Computed values

petedunnite (CaZnSi2O6) in C2/c | r2SCAN | stiffness coefficient c11 209 GPa | stiffness coefficient c12 80.2 GPa | stiffness coefficient c13 72.6 GPa | stiffness coefficient c22 169 GPa | stiffness coefficient c23 79.0 GPa | stiffness coefficient c33 269 GPa
hexagonal TbCuSi in P63/mmc | r2SCAN | stiffness coefficient c11 218 GPa | stiffness coefficient c12 55.4 GPa | stiffness coefficient c13 72.9 GPa | stiffness coefficient c33 114 GPa | stiffness coefficient c44 62.9 GPa